monoclinic Ga2O3, Hg_{Ga}, ground-state configuration in each charge state
functional: HSE06 hybrid DFT
remark: the supercell may bias an open shell's anisotropy; not checked against measurements
transition level above the valence band top at a hydrostatic volume change of -1.5% (0/-1): 1.662 eV
transition level above the valence band top at a hydrostatic volume change of +1.5% (0/-1): 1.572 eV
transition level above the valence band top at -2% biaxial strain in the (001) plane (0/-1): 1.725 eV
transition level above the valence band top at +2% biaxial strain in the (001) plane (0/-1): 1.398 eV
transition level above the valence band top at -1% strain under uniaxial stress along [100] (0/-1): 1.651 eV
transition level above the valence band top at +1% strain under uniaxial stress along [100] (0/-1): 1.581 eV

amorphous InGaZnO4 with an areal OH density of 6.9 groups/nm², reaction O-Zr(NEtMe)3* + H2O → O-Zr(NEtMe)2(OH)* + HNEtMe (co-reactant's ligand exchange; following O-H* + Zr(NEtMe)4 → O-Zr(NEtMe)3* + HNEtMe; the grafted Zr is bonded to one O and one OH of the surface), surface supercell of 1.16 nm²
functional: r2SCAN+rVV10
remark: not checked against measurements; one patch of a glass that a learned potential made
adsorption energy before reaction (negative if bound): -1.12 eV
reaction energy (from the separated reactants to the separated products): -1.10 eV
reaction energy (from the separated reactants to the separated products, at the best site found): -1.59 eV
reaction energy (from the separated reactants to the adsorbed products, before desorption): -1.80 eV
desorption energy of the gaseous product: 0.70 eV

amorphous indium zinc oxide with an atomic In:Zn ratio of 1:2, In atom (bonded to 6 O; 2.47 Å from the defect) at interstitial H (charge -1; as H on metal; nearest metals Zn at 1.6 Å, In at 2.3 Å, In at 2.5 Å, Zn at 2.8 Å and In at 3.1 Å)
functional: LAK on r2SCAN geometries
remark: such values missed their lab check, which had only other elements; a learned potential made the glass; the structure isn't a minimum in HSE06; usually not the lowest form at this charge; includes a lasting rearrangement of the glass
quadrupole coupling C_Q of ¹¹⁵In: 158 MHz

the gas-phase reaction [Zr(SiH3)4]2 → 2 Zr(SiH3)4
functional: CCSD(T)//PBE0-D3(BJ)
remark: not checked against measurements; a species has a lower, rearranged form
dissociation enthalpy at 298 K: 460.2 kJ/mol

amorphous indium zinc oxide with an atomic In:Zn ratio of 1:3, O atom (bonded to 1 In and 2 Zn at 1.87 to 2.01 Å), non-defective cell, melt-quench realization 1
functional: LAK on r2SCAN geometries
remark: such values missed their lab check; a learned potential made the glass
quadrupole coupling C_Q of ¹⁷O: 4.78 MHz

amorphous Si3N4 slab terminated by F (4.3 per nm²) and NH (4.3 per nm²), reaction F* + HfCl4 → Cl* + HfFCl3, at a gas pressure of 10 Pa, in a 1.16 nm² simulation cell
functional: transition-state theory on rev-vdW-DF2//r2SCAN+rVV10
remark: this method missed its lab check on sticking probabilities; its edge-sharing tetrahedra may be unusually reactive; one patch of a glass that a learned potential made; the slab has a lower form
log10 of the net rate per site in s⁻¹, ignoring competing reactions (150 °C): -5.3
log10 of the net rate per site in s⁻¹, ignoring competing reactions (250 °C): -4.4
log10 of the net rate per site in s⁻¹, ignoring competing reactions (350 °C): -3.9
log10 of the net rate per site in s⁻¹, ignoring competing reactions (450 °C): -3.4

TiSi2O6 (amorphous), one H2 molecule, bottleneck of one cell, ring = 2 Ti + 4 Si + 6 O, d(bottleneck center–nearest atom) = 1.94 Å in the unperturbed host, guest–host d_min = 2.26 Å for H···O
functional: r2SCAN on r2SCAN+rVV10 geometries
remark: not checked against measurements; a learned potential made the glass; counted from a lower form of the glass
barrier to diffusion (highest point of the easiest path through the glass, relative to the lowest site): 0.47 eV

an In dangling bond (backed by two As and one O) near the interface of HfO2 on In-terminated InAs(001), 0.3 Å into the InAs from interface 1, the upper cation-terminated (001) face of InAs against HfO2, total charge 0, reaction: In-H → bare In + H in a nearby bond
functional: HSE06 + transition-state theory with a kT/h prefactor
remark: one path at one site in one model; the bonds that change differ from those named; not checked against measurements
log10 of the zero-point-corrected forward rate per second (at 125 °C): -5.0
log10 of the zero-point-corrected forward rate per second (at 400 °C): 2.6
log10 of the zero-point-corrected reverse rate per second (at 125 °C): 10.1
log10 of the zero-point-corrected reverse rate per second (at 400 °C): 11.5

Ru(Me-amd)(CO)2 adsorbed on Ru/Si-terminated CsCl-type RuSi(110), Me-amd: N,N'-dimethylacetamidinate
functional: rev-vdW-DF2
net Bader charge on the adsorbate: -0.73 e
work function change on adsorption (one adsorbate per 1.7 nm²): -0.55 eV
highest harmonic wavenumber of the adsorbate: 3069 cm-1

iron silicide (FeSi2) (P4/mmm, No. 123), randomly distributed Fe_Si substitutional defects, defect site fraction 6.2/100 overall, 9% on Si sites, FM initial guess, static ions, mean over x, y and z, σ = σ_↑ + σ_↓
functional: PBEsol + Kubo-Greenwood
remark: not checked against measurements; spin mixing could raise it; the true value may be far higher, owing to localization; the host has few or slow carriers, so it may be off severalfold; functionals differ widely on it
residual resistivity: 299 μΩ cm
residual resistivity per defect concentration: 48 μΩ cm per % of sites

H interstitial in amorphous Ga-Zn-O (Ga:Zn = 5:1), N = 174 atoms, sample 3
functional: r2SCAN meta-GGA
remark: a learned potential made the glass; not checked against measurements
mean energy over all O sites, relative to the most stable form found (charge +1): 1.03 eV
standard deviation of the energy over all O sites (charge +1): 0.38 eV

amorphous SiO2 surface with OH at an areal density of 4.1 nm⁻², I atom (in HfI2; bonded to Hf; one of 2 alike) of the adsorbed product of the step O-H* + O-HfI3* → (O)2HfI2* + HI (earlier: HfI4 binds at O-H and loses I as HI), adsorbed at an areal density of 0.69/nm²
functional: HSE06 ΔSCF on r2SCAN+rVV10 geometries
remark: not checked against measurements; one small patch, and a learned potential made the glass; the surface is metastable, as it has a lower form; the product may have lower forms
core-level I 3d5/2 binding-energy shift (relative to I bonded to Hf in gaseous HfI4): -0.45 eV